Computed values

Crystal; Case; Method; Remark; H(298 K) − ΣH(free reactants, 298 K) [kJ/mol]
pre-reactive complex of the abstraction WF6 + SiH3 → WF5 + SiH3F in the gas phase; S = 1/2; r2SCAN-D4//ωB97X-D3(BJ); "not checked against measurements; strong spin-orbit coupling is left out"; -0.6